Computed values

[r2SCAN+U] Na5Co3F12 in P-62m: Co magnetic moment = 2.81 Bohr magnetons
[r2SCAN+U] Ag2CuF5 in Pbam: Ag 4d projected DOS at the Fermi level (states/eV per Ag atom) = 0.62, Cu 3d projected DOS at the Fermi level (states/eV per Cu atom) = 0.71, F 2p projected DOS at the Fermi level (states/eV per F atom) = 0.24